Calculated properties

| Formula | Symmetry | System | Method | Remark | Result |
|---|---|---|---|---|---|
| α-cristobalite SiO2(101) at a hydroxyl coverage of 4.9 nm⁻² (one OH per silanol Si) | - | reaction O-Zr(C5H5)(NMe2)2* + H2 → O-ZrH(C5H5)(NMe2)* + HNMe2 (co-reactant's ligand exchange; following O-H* + ZrCp(NMe2)3 → O-Zr(C5H5)(NMe2)2* + HNMe2; the grafted Zr is bonded to one O of the surface), simulation box cross-sectional area: 1.63 nm2 | HSE06-D3(BJ)//r2SCAN+rVV10 | r2SCAN+rVV10 missed its lab check on barriers | ΔE‡ relative to the adsorbed reactants 1.01 eV; E(TS) − E(separated reactants) 0.91 eV |
| anatase TiO2(001) surface hydroxylated with 4.7 singly coordinated (terminal) OH per nm² | - | reaction O-H* + O-TiI3* → (O)2TiI2* + HI (later ligand exchange; following O-H* + TiI4 → O-TiI3* + HI; the grafted Ti is bonded to one O and one OH of the surface), slab model with a 1.28 nm² lateral cell | rev-vdW-DF2//r2SCAN+rVV10 | r2SCAN+rVV10 missed its lab check on barriers | E_a 0.34 eV; E_a,rev (from adsorbed products) 0.29 eV; energetic span δE, max(E_j − E_i) with state j after state i, desorption included 0.34 eV |
| amorphous oxide of Ga and Zn in the atomic ratio 1:5 | - | O atom (neighbours Ga at 1.84 Å (which has 4 O), Zn at 1.91 Å (3 O), Zn at 1.99 Å (4 O); 3.03 Å from the defect) at an O vacancy (charge +2; the missing O was bonded to 1 Ga and 3 Zn; nearest metals Zn at 2.3 Å, Zn at 2.4 Å, Zn at 2.5 Å, Ga at 3.1 Å and Zn at 3.4 Å) | HSE06 on r2SCAN geometries | such values missed their lab check; a learned potential made the glass; includes a lasting rearrangement of the glass | nuclear quadrupole coupling constant C_Q of ¹⁷O -3.24 MHz; electric-field-gradient (EFG) asymmetry η 0.86 |
| Au | Fm-3m | C interstitial, p(CH4) = p(H2) = 1 bar, assuming no compound formation | RPBE on rescaled r2SCAN geometries | the same calculation in r2SCAN missed its lab check on heats of solution | log₁₀ solubility of C (C/host atomic ratio) at 100 °C -63.9; log₁₀ solubility of C (C/host atomic ratio) at 400 °C -33.0; log₁₀ solubility of C (C/host atomic ratio) at 800 °C -18.4 |
| beta-Ga2O3 | - | Pt at the Ga position, charge 0, spin 1/2, on the Ga site with 6 O at a mean 2.00 Å, about C1 symmetry, nucleus: Ga with 6 O at 1.89 to 2.11 Å, 3.1 Å from the atom with the most spin | r2SCAN on HSE06 geometries | the isotropic part lacks core polarization; in a test radical the isotropic part was over 25% off the all-electron value | Fermi contact term for ⁶⁹Ga -22.7 MHz; anisotropic part (A∥ − a_iso)/2 of the ⁶⁹Ga hyperfine interaction 0.75 MHz |
| amorphous In-Ga-Zn oxide (In:Ga:Zn = 2:1:1) | - | In atom (neighbours O at 2.10, 2.17, 2.19, 2.25, 2.31 and 2.32 Å; nearest metal Ga at 3.24 Å; 5.18 Å from the defect) at an O vacancy holding one H (charge 0; as H on metal; the missing O was bonded to 1 In, 1 Ga and 1 Zn; nearest metals Ga at 1.7 Å, Zn at 1.9 Å, In at 2.5 Å, In at 3.7 Å and In at 3.9 Å) | LAK on r2SCAN geometries | a learned potential made the glass; it may ionize in a larger cell; this form is never the stable one in HSE06 | s-channel spin population in the atom's projector augmented-wave sphere 0.006 electrons; p-electron spin moment of the atom within its PAW sphere 0.003 electrons; d-projected spin population within the atomic PAW sphere 0.001 electrons |
| clean Si(111)-2×2 with adatoms | - | reaction In(CH3)3(g) → In(CH3)2* + CH3* (dissociative adsorption; In(CH3)2 goes to the Si rest atom and CH3 to the Si adatom) at an adatom and the nearest rest atom (bare Si and bare Si), 1.54 nm² cell | HSE06-D3(BJ)//r2SCAN+rVV10 | r2SCAN+rVV10 missed its lab check on barriers | activation energy with respect to the adsorbed reactant 0.04 eV; apparent barrier referenced to separated reactants -1.23 eV; energy barrier of the reverse step 1.89 eV |
| amorphous mixed oxide of indium, gallium and zinc in the atomic proportions 4:1:1 | - | In atom (neighbours O at 2.04, 2.09, 2.12, 2.16 and 2.37 Å; nearest metal In at 2.98 Å; 2.83 Å from the defect) at an O vacancy holding one H (charge 0; as H on metal; the missing O was bonded to 3 In; nearest metals In at 1.9 Å, In at 2.3 Å, In at 2.8 Å, In at 3.1 Å and Ga at 3.1 Å) | HSE06 on r2SCAN geometries | a learned potential made the glass; the structure isn't a minimum in HSE06; this form is never the stable one in HSE06 | s-channel spin population in the atom's projector augmented-wave sphere 0.004 electrons; p-electron spin moment of the atom within its PAW sphere 0.003 electrons; d-projected spin population within the atomic PAW sphere 0.001 electrons |
| amorphous oxide of Ga and Zn in the atomic ratio 1:2 | - | O atom (bonded to 2 Ga and 2 Zn; 2.74 Å from the defect) at an O vacancy (charge 0; the missing O was bonded to 1 Ga and 3 Zn; nearest metals Ga at 1.4 Å, Zn at 1.6 Å, Zn at 2.2 Å, Zn at 2.3 Å and Zn at 3.2 Å) | DFT (r2SCAN) | such values missed their lab check; a learned potential made the glass | nuclear quadrupole coupling constant C_Q of ¹⁷O -3.44 MHz; electric-field-gradient (EFG) asymmetry η 0.46 |
| Si0.5Ge0.5(100)-p(2×2) buckled dimers + 1.6 H/nm² (adsorbed on the bare surface) | - | reaction H(g) → H(surface), periodic surface cell, 1.23 nm² in area | HSE06//r2SCAN+rVV10 | r2SCAN+rVV10 missed its lab check on metals; one random arrangement of the alloy | integral reaction energy at this coverage, averaged from zero coverage -3.06 eV |
| tetragonal HfO2 | - | Li at the Hf position | hybrid DFT (HSE06) | - | nearest-neighbor Li-O distance (charge state +2) 2.01 angstrom; magnitude of the Li displacement from its lattice site for defect charge +2 0.45 angstrom; nearest-neighbor Li-O distance (charge state +1) 1.98 angstrom; magnitude of the Li displacement from its lattice site for defect charge +1 0.48 angstrom; nearest-neighbor Li-O distance (charge state -1) 1.97 angstrom; magnitude of the Li displacement from its lattice site for defect charge -1 0.35 angstrom |
| Al-doped Pca21 HfO2 (Al_Hf + V_O pair at a head-to-tail 90° DW, wall plane (011)) | - | a twin that exchanges b and c, by the operation (a,c,b), charge +1, defect at (0.5, 0, 0.5) and (0.25, -0.25, 0.75) of the non-polar parent's cell, 3-fold O site, one defect per 74 Å² of wall, wall moving with oxygen staying in its cation tetrahedron | r2SCAN on r2SCAN+rVV10 geometries | not checked against measurements; the periodic cell distorts the wall's potential step; the wall slides freely from some places; only estimated from the clean wall's barrier; uncorrected for its images' field, which can attract the wall | overall DW propagation barrier across the defect site (easier direction) 0.500 eV; highest overall energy barrier for domain-wall motion past the defect in the harder direction 1.430 eV |
| ordered Ga0.75Al0.25P | P-43m | Cr at the Al position, atomically ordered alloy, growth limit most favourable to defect formation, chromium and aluminum chemical potentials of -0.19 and -0.53 eV, respectively, measured from the elements | r2SCAN with HSE06 band edges | the defect may not keep this charge in a larger cell; not checked against measurements | formation energy E_f of the defect with charge +2 for a Fermi level at the top of the valence band 1.85 eV |
| reaction Al(CH3)2Cl* → Al(CH3)Cl* + CH3* on Al/Ni-terminated NiAl(110) precovered with 2.4 dmap per nm² | - | 1.64 nm² cell, dmap: 1-dimethylamino-2-propoxide | r2SCAN+rVV10//rev-vdW-DF2 | the same calculation in rev-vdW-DF2 missed its lab check on clean surfaces' barriers; the layer has a lower arrangement that the search missed; the barrier may be too high, as the path starts above the reactants' lowest state; the layer rearranges into a higher form than its reference, and a lower one may exist; the clean surface's cell may differ in width | change in transition-state energy from the clean surface, with both energies relative to the gas 0.49 eV |
| amorphous oxide of In and Zn in the atomic ratio 2:1 | - | O atom (bonded to 4 In; 3.10 Å from the defect) at interstitial H (charge +1; as a hydroxyl; nearest metals Zn at 2.3 Å, In at 2.6 Å, In at 2.7 Å, In at 2.8 Å and In at 3.0 Å) | LAK on r2SCAN geometries | such values missed their lab check; a learned potential made the glass | nuclear quadrupole coupling constant C_Q of ¹⁷O -2.12 MHz |
| thermal ALD of CuAl on Al/Cu-terminated η2-CuAl(001) (axes b < c < a) from Cu(acac)2, then Al(CH3)2Cl, then H2 | - | doses: 10 Pa for 2 s then 100 Pa for 10 s then 100 Pa for 10 s, with 5 s purges, acac: acetylacetonate | a mean-field microkinetic model on RPBE//rev-vdW-DF2 (worse than guessing on published processes) | this model missed its lab check; growth from the precursor alone may be false; the precursor already loosens a ligand as it lands; the model has no sink for the precursor's carbon, so any that stays limits growth; saturation is unsure, as dense layers rebuild the surface; no growth of CuAl, with solid C favoured; that may be false, as this functional puts deposition too far uphill | net growth per cycle of aluminum at a deposition temperature of 100 °C 0.00 atoms/nm²; net growth per cycle of copper at a deposition temperature of 100 °C 0.00 atoms/nm² |